Calculated properties

Q: What does DFT-HSE06 give for a Si atom (bonded to 1 H at 1.47 Å, 3 O at 1.71 to 1.75 Å and 1 N at 1.89 Å; bonded to the added H; 2.4 Å into the amorphous SiO2 from the interface at the Si face (0001) of 4H-SiC) at interstitial H (charge -1; 2.1 Å into the amorphous SiO2 from the interface at the Si face (0001) of 4H-SiC) in a stack of N-incorporated SiO<sub>2</sub> on the polar surfaces of 4H-SiC (remark: one small model of the interface)?
A: The IAO atomic charge of silicon in the electronic ground state is 1.45 e.